Q: What does r²SCAN give for tetragonal Ba₃TiO₅ in I4/mcm?
A: The stiffness coefficient c11 is 115 GPa, the stiffness coefficient c12 is 40.8 GPa, the stiffness coefficient c13 is 60.9 GPa, the stiffness coefficient c33 is 130 GPa, the stiffness coefficient c44 is 48.1 GPa and the stiffness coefficient c66 is 32.6 GPa.

Q: What does r²SCAN give for cubic LaPt₃S₄ in Pm3̄n?
A: The B0 is 126 GPa.

Q: What does r²SCAN give for VPdPt14 in P4/mmm?
A: The 3d-projected local density of states at the Fermi level per eV per vanadium atom is 1.24, the 4d-projected local density of states at the Fermi level per eV per palladium atom is 1.26 and the 5d-projected local density of states at the Fermi level per eV per platinum atom is 1.32.

Q: What does r²SCAN give for Mg4Au3Bi in R-3m?
A: The colour parameter L* is 89, the a* value is 1, the CIELAB b* (+ yellow, − blue) is 3 and the chroma (C*ab) is 3.

Q: What does r²SCAN+U give for Ac3FeO6 in Cmc21?
A: The valence band effective density of states Nv at 300 K is 2.9e+20 cm^-3, the separation of the two highest valence bands in the VBM spin channel is 0.00 eV and the energy offset to the valence-band maximum of the other spin channel is 0.37 eV.

Task: estimate the r²SCAN+rVV10 result for the 121Sb Mössbauer spectrum of AlSbO3 in R-3.
Answer: Sb Mössbauer isomer shift with respect to InSb -2.14 mm/s, Sb quadrupole coupling constant 16.53 mm/s, main component Vzz of the EFG tensor at Sb -37.7 ×10²¹ V/m² and EFG asymmetry parameter η at the Sb site 0.00

Q: What does r²SCAN+rVV10 give for triclinic C₁₅H₁₈ClNO₂ in P1̄?
A: The 2p orbital population per C atom (occupied states) is 2.8, the centre of gravity of the occupied C 2p states with respect to the top of the valence band is -4.91 eV, the 1s orbital population per H atom (occupied states) is 0.7, the centre of gravity of the occupied H 1s states with respect to the top of the valence band is -5.34 eV, the 2p orbital population per O atom (occupied states) is 4.6 and the centre of gravity of the occupied O 2p states with respect to the top of the valence band is -3.45 eV.

Q: What does r²SCAN give for orthorhombic Mo₂CuGa₅ in Cmmm?
A: The mean atomic volume is 14.5 Å^3/atom.